Computed values

Sc$_{3}$Ir$_{3}$Ge$_{2}$Si (No. 189) by r2SCAN -> permittivity at 633 nm (ε1) 5.4, permittivity at 633 nm (ε2) 16
Sc2CoSi3 (Cm) by r2SCAN -> permittivity at 633 nm (ε1) -0.56, permittivity at 633 nm (ε2) 23
CoPd$_{3}$In$_{2}$Se$_{6}$ (No. 164) by r2SCAN -> permittivity at 633 nm (ε1) 1.5, permittivity at 633 nm (ε2) 21
TaSi (No. 71) by r2SCAN -> permittivity at 633 nm (ε1) 4.9, permittivity at 633 nm (ε2) 22
Y$_{2}$Pd$_{4}$ZnSn$_{3}$ (No. 115) by r2SCAN -> permittivity at 633 nm (ε1) -5.2, permittivity at 633 nm (ε2) 8.9
Cu$_{4}$ZnS$_{4}$ (No. 121) by r2SCAN -> permittivity at 633 nm (ε1) 1.5, permittivity at 633 nm (ε2) 0.31
Ni$_{7}$GaAs$_{2}$ (No. 139) by r2SCAN -> permittivity at 633 nm (ε1) -9.1, permittivity at 633 nm (ε2) 19
MgPd$_{4}$Pt$_{2}$ (No. 12) by r2SCAN -> permittivity at 633 nm (ε1) -17, permittivity at 633 nm (ε2) 21